First-principles data

r2SCAN+rVV10 gives yttrium tin telluride (Y₂SnTe) in I4₁/amd, #141 a net magnetic moment of 0.00 μB per atom.

DFT-r2SCAN predicts that intermetallic Pt₅Be₃(104) surface in P4/mmm, #123 has a surface energy of 1.90 J/m².

an estimate of Ce³⁺'s light (r2SCAN+U ΔSCF and a learned potential's force constants, scaled to measurement) gives CaFe2O4-type SrY₂O₄ an estimated energy of Ce³⁺'s 5d-4f emission of 2.27 eV.

DFT-r2SCAN gives intermetallic Ti₃Pd₄Zn₄ in Immm, #71 a calculated band gap of 0.00 eV.